Task: estimate the r²SCAN result for ZrV₄Mn₅ [P4/mmm].
Answer: average interband contribution to Im(ε) in the 800–2500 nm range 30

Q: What does r²SCAN give for La₃Fe₂Cu₂Si₄ [Immm]?
A: The average atomic basin volume of lanthanum from Bader analysis is 21.8 Å3, the average atomic basin volume of iron from Bader analysis is 14.2 Å3, the average atomic basin volume of copper from Bader analysis is 18.1 Å3 and the average atomic basin volume of silicon from Bader analysis is 20.9 Å3.

Q: What does r²SCAN give for Ga₄Al₅ [Cmmm]?
A: The reflectance at a wavelength of 450 nm is 89 %, the reflectance at a wavelength of 550 nm is 88 %, the reflectance at a wavelength of 633 nm is 88 % and the reflectance at a wavelength of 650 nm is 88 %.

Q: What does r²SCAN give for La₂Ni₃As₄ [P4̄m2]?
A: The L* is 73, the a* coordinate in CIELAB color space is 4, the b* value is 6 and the chroma C* is 7.

Q: What does r²SCAN+rVV10 give for C₆H₂₂Cl₇N₄Rh [C2/c]?
A: The distance between the nearest nitrogen and hydrogen atoms is 1.03 angstrom, the distance between the nearest hydrogen and carbon atoms is 1.09 angstrom, the distance between the nearest hydrogen and chlorine atoms is 2.14 angstrom and the distance between the nearest rhodium and chlorine atoms is 2.35 angstrom.

Task: estimate the r²SCAN result for Sc₂ZrZn₆ [P6/mmm].
Answer: L* 74, a* coordinate in CIELAB color space 4, b* value 6 and chroma C* 7

Task: estimate the r²SCAN result for La₂Ga₂Al [C2/m] (remark: metallic, and in good metals electrons carry most of the heat).
Answer: B/G ratio 1.94, P-wave velocity VP 4.06 km s⁻¹, S-wave velocity VS 2.25 km s⁻¹, average elastic wave velocity vm 2.50 km s⁻¹, Debye temperature (ΘD) 254 K and amorphous limit of the lattice thermal conductivity 0.55 W/(m·K)

Task: estimate the r²SCAN+rVV10 result for Ba6RhPd [C2/m].
Answer: stiffness matrix element C11 30.2 GPa, stiffness matrix element C12 6.0 GPa, stiffness matrix element C13 10.0 GPa, stiffness matrix element C22 17.8 GPa, stiffness matrix element C23 5.8 GPa and stiffness matrix element C33 28.4 GPa

Task: estimate the r²SCAN+rVV10 result for Ba₅GeSb₂ [Pnma].
Answer: distance between the nearest barium and germanium atoms 3.21 angstrom and distance between the nearest barium and antimony atoms 3.56 angstrom

Q: What does r²SCAN+rVV10 give for K₅AuO₂I₂ [Pbam]?
A: The formation energy relative to the convex hull is 0.0 meV per atom, the atomization energy per atom is 3.13 eV/atom, the mass density is 4.15 g/cm^3 and the E_form (SOC) is -1.415 eV/atom.

Task: estimate the r²SCAN result for MoRh₆Ir₂ [C2/m].
Answer: average atomic basin volume of molybdenum from Bader analysis 11.9 Å3, average atomic basin volume of rhodium from Bader analysis 13.8 Å3 and average atomic basin volume of iridium from Bader analysis 15.7 Å3

Q: What does r²SCAN+rVV10 give for YSnOS2 [P4/nmm]?
A: The volume per atom is 20.0 A^3/atom.

Q: What does r²SCAN+rVV10 give for caesium hexachloroosmate [I4/mmm]?
A: The conduction-band density-of-states effective mass is 8.2 m0, the 300 K effective density of conduction-band states NC is 5.9e+20 per cm³, the E(next same-spin CB) − E(lowest CB) is 0.00 eV, the mh* is 9.8 m0, the mdh* is 3.9 m0 and the effective valence band density of states (300 K) is 1.9e+20 per cm³.

Q: What does r²SCAN give for Ti₆VIn [R3̄m]?
A: The average atomic basin volume of titanium from Bader analysis is 15.5 Å3, the average atomic basin volume of vanadium from Bader analysis is 21.4 Å3 and the average atomic basin volume of indium from Bader analysis is 28.1 Å3.

Task: estimate the r²SCAN result for Cu₄Zn₄Ga [I4/mmm].
Answer: bare intraband plasma frequency ħω_p 8.90 eV, first (lowest) plasmon energy 12.89 eV, localized surface plasmon resonance quality factor −ε1/ε2 at 633 nm 1.1, percentage of solar radiation absorbed by an opaque slab 22 %, luminous transmittance of a 10 nm thick film 24 % and bandwidth of hyperbolic dispersion 0.00 eV

Q: What does r²SCAN give for Ta₅Ru₆Ge [Immm]?
A: The tantalum 5d density of states at the Fermi energy per eV per tantalum atom is 0.83, the ruthenium 4d density of states at the Fermi energy per eV per ruthenium atom is 0.65, the germanium 4s density of states at the Fermi energy per eV per germanium atom is 0.076 and the germanium 4p density of states at the Fermi energy per eV per germanium atom is 0.31.

Task: estimate the r²SCAN+U result for Mn₂O₃Br [Pnma].
Answer: formation energy relative to the convex hull 155 meV per atom and mass density 4.80 g/cm^3

Q: What does r²SCAN give for Mg₂AgGa₅ [I4/mmm]?
A: The volume per atom is 18.4 A^3/atom.

Task: estimate the r²SCAN+rVV10 result for TlGeCl₂F [P2₁/m].
Answer: average Bader charge of Tl 0.79 e, average Bader charge of Ge 1.26 e, average Bader charge of Cl -0.64 e and average Bader charge of F -0.76 e

Q: What does r²SCAN give for Ti₄MnFe [P4/mmm]?
A: The average Bader charge of Ti is 0.83 e, the average Bader charge of Mn is -1.65 e and the average Bader charge of Fe is -1.68 e.

Q: What does r²SCAN give for Ca₂Au₄Zn₃In [P4̄m2]?
A: The In 5p electron count per atom (filled states) is 2.8 and the barycentre of the filled part of the In 5p band referenced to the Fermi energy is -3.14 eV.

Task: estimate the r²SCAN+U result for LaYCo2O6 [Pmc21].
Answer: average atomic basin volume of lanthanum from Bader analysis 16.4 Å3, average atomic basin volume of yttrium from Bader analysis 11.8 Å3, average atomic basin volume of cobalt from Bader analysis 7.2 Å3 and average atomic basin volume of oxygen from Bader analysis 10.7 Å3

Q: What does r²SCAN+rVV10 give for Cu₂Ga₂Te₃S [C2]?
A: The energy offset between the first and second valence bands is 0.03 eV.

Q: What does r²SCAN+rVV10 give for SrPdBi [P6₃/mmc]?
A: The volume per atom is 28.3 A^3/atom.